Simulation summary

formula, symmetry, case, method, calculated minimum direct band gap [eV]
orthorhombic MgGa2SnN4, Pmm2, -2.4% uniaxial strain along [010], DD-RSH-CAM, 1.941